Computed values

crystal, space group, case, theory, remark, result
FeCo2B(010) surface, Pnma, 9.8-Å-thick slab, HSE06, -, "near-Fermi-level density of states (DOS, window half-width ≈ 0.2 eV) 0.189 states/eV per atom; spin polarisation of the electronic states near the Fermi level 17.51 %; maximum local spin moment 3.105 Bohr magnetons"
Sc3Pd2Al3Si, P-62m, "(10-10) surface, 6.1 Å film", BLYP, doubtful, "near-Fermi-level density of states (DOS, window half-width ≈ 0.2 eV) 0.807 states/eV per atom"